Simulation summary

When hexafluorobutadiene adsorbed on fluorinated monoclinic HfO2(-111), with 18.3 F per nm² (undissociated, 0.76 molecules/nm²) is calculated with rev-vdW-DF2//r2SCAN+rVV10 (remark: not checked against measurements; the surface is metastable, as it has a lower form), the adsorption energy (negative if bound) is -0.40 eV.

We ran dielectric-dependent r2SCAN hybrid on r2SCAN geometries on Ni on Si's site at the 30° Shockley partial in Si (Fd-3m) (Burgers vector 1/6⟨112⟩, line along ⟨110⟩, glide plane (111), core structure: glide set, with its core atoms paired along the line, one defect per 15.4 Å of line) (remark: the same calculation in r2SCAN missed its lab check) and found that its binding energy to the dislocation (positive = attractive) for a mid-gap Fermi level, charge state 0 at the core and -1 in the bulk is 1.04 eV.